First-principles data

In the lab, MgGa2O4 (spinel, Fd-3m) shows a bulk modulus of 192 GPa (single crystal, 298 K, calculated from measured stiffnesses). At the MACE-MPA-0 (machine-learned potential) level, orthorhombic magnesium gallium oxide (#63) shows an incompressibility of 174 GPa.
According to rVV10, In2BiSbSe4Te2 (Cm) has an incompressibility of 34 GPa.
According to GGA-PBEsol, rhombohedral Mg2RhAl3 (#166) has an incompressibility of 98 GPa.
According to HSE12s, hexagonal Au3Zn (#187) has an incompressibility of 129 GPa.
According to GGA-PBEsol, Sr2AuO2Br (R-3m) has an incompressibility of 52 GPa.
According to GGA-PBEsol, tetragonal TaRu3Si2 (#123) has an incompressibility of 277 GPa.
At the GGA-PBEsol level, orthorhombic Ga2B4N3P3 (#21) shows an incompressibility of 188 GPa.
According to MACE-MPA-0 (machine-learned potential), monoclinic CsK4H5 (#12) has an incompressibility of 20 GPa.
At the PET-MAD-S 1.6 (machine-learned potential) level, trigonal Mg3Zn2 (#164) shows an incompressibility of 50 GPa.
According to r2SCAN+D3(BJ), trigonal TaZrMoS6 (#156) has an incompressibility of 52 GPa.
According to PET-OMat-S (machine-learned potential), tetragonal WIr2Cu (#139) has an incompressibility of 282 GPa.
At the GGA-PBEsol level, orthorhombic Ba2Ag2SO3 (#69) shows an incompressibility of 78 GPa.
According to PET-OMat-S+D3(BJ) (machine-learned potential), Mg2ZnCd3S2Se4 (P1) has an incompressibility of 55 GPa.
According to HSE, hexagonal ZrCuSn (#187) has an incompressibility of 116 GPa.
According to GGA-PBEsol, CdZn3Se2Te2 (Cm) has an incompressibility of 53 GPa.
According to MACE-MPA-0 (machine-learned potential), tetragonal ZrIr2Zn (#123) has an incompressibility of 219 GPa.